First-principles data

Q: What does the RPA on a reaction (on r2SCAN's orbitals) give for Cs2ZnTe2 (Ibam)?
A: The energy given off on taking up O2 by the RPA is 4.79 eV per molecule.

Task: estimate the the RPA on a reaction (on r2SCAN's orbitals) result for Bi2TeS2 (R3m).
Answer: energy given off on taking up O2 by the RPA 3.97 eV per molecule